formula  system  theory  remark  result
adsorption structure of H₂O on bare, non-hydroxylated m-ZrO₂(1̄11)  molecular adsorption, coverage 0.75 nm⁻²  RPA+rSE@PBEsol//r2SCAN+rVV10  not checked against measurements; at best metastable, as a reacted form is lower in r2SCAN+rVV10  adsorption energy, negative when adsorption is favourable -1.28 eV
Ru(EtCp)2 adsorbed on bare Co(0001)  molecular adsorption, coverage 0.68 nm⁻²  r2SCAN+rVV10  this method missed its lab check  adsorption energy, negative when adsorption is favourable -1.28 eV
PhSH adsorbed on amorphous Si3N4 with 4.3 NH2 and 4.3 NH per nm²  coverage 0.86 per nm², intact  HSE06-D3//r2SCAN+rVV10  not checked against measurements; one small patch, and a learned potential made the glass; the surface is metastable, as it has a lower form  adsorption energy, negative when adsorption is favourable -0.98 eV
Hf(NMe2)4 adsorbed on chlorinated monoclinic HfO2(-111), with 2.3 terminal Cl and 6.9 bridging Cl per nm²  coverage 0.76 per nm², intact  RPBE-D3//r2SCAN+rVV10  not checked against measurements  adsorption energy, negative when adsorption is favourable -0.72 eV
adsorbed H₂O on bare amorphous InGaZnO₄  molecular adsorption, coverage 0.86 nm⁻²  ωB97M-V//r2SCAN+rVV10  not checked against measurements; one small patch, and a learned potential made the glass; at best metastable, as a reacted form is lower in r2SCAN+rVV10  adsorption energy, negative when adsorption is favourable -1.38 eV
MoCl₅/MoSi₂(112) adsorption system (tetragonal phase, Si-terminated, 16.9 Si/nm² preadsorbed)  simulation cell of 1.24 nm² in the surface plane  optB88-vdW//rev-vdW-DF2  the same calculation in rev-vdW-DF2 missed its lab check on clean surfaces; the surface itself rearranges; the layer rearranges into a lower form than its reference; the layer has a lower arrangement that the search missed  surface binding energy of the adsorbate, E_b (negative if bound) -3.18 eV
phenol adsorbed on Si(100)-(2×1), with one H on each dimer atom  molecular adsorption, coverage 0.85 nm⁻²  r2SCAN+rVV10  not checked against measurements  adsorption energy, negative when adsorption is favourable -0.34 eV
SiH₃(NiPr₂)(ads) on bare β-phase Ga₂O₃(010)  molecular adsorption, coverage 0.73 nm⁻²  HSE06-D3//r2SCAN+rVV10  not checked against measurements; partly dissociated, with a bond stretched by over 18%; the surface is metastable, as it has a lower form; at best metastable, as a reacted form is lower in r2SCAN+rVV10  adsorption energy, negative when adsorption is favourable -1.89 eV
PF₃ on Pt(111)  -  rev-vdW-DF2  this method missed its lab check  surface binding energy of the adsorbate, E_b (negative if bound) -1.74 eV; formation energy referenced to gas-phase HF, PH₃ and H₂ -3.14 eV
2,3-dimethyl-1,3-butadiene adsorbed on hydroxylated α-Al2O3(0001), with 15.3 bridging OH per nm²  molecular adsorption, coverage 0.73 nm⁻²  HSE06-D3//r2SCAN+rVV10  not checked against measurements  adsorption energy, negative when adsorption is favourable -0.78 eV
H₂S on GaN(0001), top Ga atoms three-quarters NH₂-terminated and one-quarter NH₃-terminated  molecular adsorption, coverage 0.95 nm⁻²  rev-vdW-DF2//r2SCAN+rVV10  not checked against measurements; the slab has an unscreened polarization field  adsorption energy, negative when adsorption is favourable -0.22 eV
cyclo[C(CCH)CHCHCHCHCH] adsorbed on Mo(110) precovered with 10.7 O per nm²  1.12 nm² cell  RPBE//rev-vdW-DF2  the same calculation in rev-vdW-DF2 missed its lab check on clean surfaces; the layer rearranges into a higher form than its reference, and a lower one may exist; the layer has a lower arrangement that the search missed  surface binding energy of the adsorbate, E_b (negative if bound) -1.83 eV; adsorption energy penalty vs. the clean surface (positive = weaker binding) 1.68 eV